Simulation summary

With DFT (r2SCAN), we obtain for F_O in a-InGaZnO₄ (oxygen position formerly bound to gallium (1.82 Å), zinc (2.01 Å) and indium (2.11 Å)) (remark: a learned potential made the glass; not checked against measurements; one site in one model; the ion has left its site, so it's more like an interstitial near a neutral vacancy) an Ec − ε(+/−) of -0.50 eV.